Simulation summary

GGA-PBEsol predicts that orthorhombic tridymite (SiO₂) (C222₁, orthorhombic) (+1.6% uniaxial deformation along [100], cell otherwise fixed) has an energy difference ΔE with respect to the unstrained lattice of 0.750 meV/atom and a longitudinal stress in uniaxial tension (+) or compression (−) of 0.994 GPa.
r2SCAN+rVV10 gives Ge₅SnS₅Te (P3m1, trigonal) (biaxial ε_∥ = -3.6%, (0001) plane) (remark: doubtful: it relaxed to a cell whose proportions differ from the given one's by over 8%) an energy difference ΔE with respect to the unstrained lattice of 3.532 meV/atom and a ⟨σ_∥⟩ (tension positive) of -1.241 GPa.
PBEsol+D4 predicts that K₂CaH₃F (Immm, orthorhombic) (biaxial ε_∥ = +1%, (001) plane) has an energy difference ΔE with respect to the unstrained lattice of 0.829 meV/atom and a ⟨σ_∥⟩ (tension positive) of 0.695 GPa.
r²SCAN gives Mg4SeTe3 (I-42m) (-1.6% biaxial strain in the (001) plane) an energy difference ΔE with respect to the unstrained lattice of 2.125 meV/atom and a ⟨σ_∥⟩ (tension positive) of -0.682 GPa.
MACE-MPA-0 (machine-learned potential) gives In₂BiSbS₆ (Pmn2₁, orthorhombic) (biaxial ε_∥ = +1.5%, (100) plane) an energy difference ΔE with respect to the unstrained lattice of 1.350 meV/atom and a ⟨σ_∥⟩ (tension positive) of 0.528 GPa.
EAM (force field) predicts that γ-TiCu ([100], [001] shear strain component = +4.5%) has an energy difference ΔE with respect to the unstrained lattice of 6.868 meV/atom and a σ_shear of 3.311 GPa.
PET-OMAD-S (machine-learned potential) gives Rb2AuCl (Cmcm) (-1.2% uniaxial strain along [010]) an energy difference ΔE with respect to the unstrained lattice of 0.348 meV/atom and a longitudinal stress in uniaxial tension (+) or compression (−) of -0.271 GPa.
SevenNet-l3i5 (machine-learned potential) gives rutile GeO₂ (+0.8% [001] uniaxial strain) an energy difference ΔE with respect to the unstrained lattice of 0.715 meV/atom and a longitudinal stress in uniaxial tension (+) or compression (−) of 2.927 GPa.
rev-vdW-DF2 gives TeSe₂ (C2/m, monoclinic) (biaxially strained by -4.5% in the (100) plane, cell otherwise fixed) an energy difference ΔE with respect to the unstrained lattice of 33.68 meV/atom and a ⟨σ_∥⟩ (tension positive) of -4.067 GPa.
r²SCAN gives Sc2SiGeO7 (Cm) (-2.25% biaxial strain in the (001) plane) an energy difference ΔE with respect to the unstrained lattice of 7.649 meV/atom and a ⟨σ_∥⟩ (tension positive) of -4.519 GPa.
EAM (force field) predicts that Heusler TaCo₂Al (biaxial ε_∥ = -2.25%, (001) plane) has an energy difference ΔE with respect to the unstrained lattice of -3.332 meV/atom and a ⟨σ_∥⟩ (tension positive) of 2.025 GPa.
MACE-MPA-0 (machine-learned potential) predicts that MnTe (Cmc2₁, orthorhombic) (+1.6% [100] uniaxial strain) (remark: doubtful) has an energy difference ΔE with respect to the unstrained lattice of 0.811 meV/atom and a longitudinal stress in uniaxial tension (+) or compression (−) of 0.495 GPa.
r²SCAN gives ordered Mg₀.₇₅Zn₀.₂₅O (P3m1, trigonal) (-1% [0001] uniaxial strain) an energy difference ΔE with respect to the unstrained lattice of 0.609 meV/atom and a longitudinal stress in uniaxial tension (+) or compression (−) of -1.640 GPa.
TPSS predicts that ordered In₀.₅Al₀.₅MoO₄ (P3̄m1, trigonal) (biaxially strained by +1% in the (0001) plane, cell otherwise fixed) has an energy difference ΔE with respect to the unstrained lattice of 1.380 meV/atom and a ⟨σ_∥⟩ (tension positive) of 1.704 GPa.
SevenNet-0 (machine-learned potential) gives MgLaScCd (F-43m) (+1% uniaxial strain along [100]) an energy difference ΔE with respect to the unstrained lattice of 0.291 meV/atom and a longitudinal stress in uniaxial tension (+) or compression (−) of 0.346 GPa.
r²SCAN predicts that tetragonal zircon BiVO4 (I41/amd) (-1.6% biaxial strain in the (001) plane) has an energy difference ΔE with respect to the unstrained lattice of 4.701 meV/atom and a ⟨σ_∥⟩ (tension positive) of -3.411 GPa.
GFN1-xTB (tight binding) gives GeSi3 (P-4m2) (+2.4% uniaxial strain along [100]) an energy difference ΔE with respect to the unstrained lattice of 4.407 meV/atom and a longitudinal stress in uniaxial tension (+) or compression (−) of 2.573 GPa.
HSE predicts that orthorhombic Ag₃Sn (-0.75% [010] uniaxial strain) has an energy difference ΔE with respect to the unstrained lattice of 0.267 meV/atom and a longitudinal stress in uniaxial tension (+) or compression (−) of -0.654 GPa.
SevenNet-l3i5 (machine-learned potential) predicts that Co₂NbSi₂ (I4/mmm, tetragonal) (biaxially strained by +2.4% in the (100) plane, cell otherwise fixed) has an energy difference ΔE with respect to the unstrained lattice of 21.70 meV/atom and a ⟨σ_∥⟩ (tension positive) of 10.75 GPa.
PET-MAD-S 1.6 (machine-learned potential) gives RaSr2Se3 (P-3m1) (+1% biaxial strain in the (11-20) plane) an energy difference ΔE with respect to the unstrained lattice of 1.630 meV/atom and a ⟨σ_∥⟩ (tension positive) of 0.751 GPa.
SevenNet-0 (machine-learned potential) gives PtTe2 (P-3m1) (-2.4% biaxial strain in the (0001) plane, other dimensions held) an energy difference ΔE with respect to the unstrained lattice of 8.786 meV/atom and a ⟨σ_∥⟩ (tension positive) of -2.276 GPa.
GGA-PBEsol predicts that NaAgAl₂S₄ (I4̄, tetragonal) (biaxial ε_∥ = -1%, (001) plane) has an energy difference ΔE with respect to the unstrained lattice of 0.593 meV/atom and a ⟨σ_∥⟩ (tension positive) of -0.444 GPa.
GGA-PBEsol gives Ba₃PtO₄ (I4/mmm, tetragonal) (biaxial ε_∥ = +0.5%, (001) plane) an energy difference ΔE with respect to the unstrained lattice of 0.872 meV/atom and a ⟨σ_∥⟩ (tension positive) of 1.569 GPa.
AM05 predicts that ordered Mg₀.₇₅Hg₀.₂₅S (Cmmm, orthorhombic) ([100], [010] shear strain component = +3.6%) has an energy difference ΔE with respect to the unstrained lattice of 3.032 meV/atom and a σ_shear of 1.472 GPa.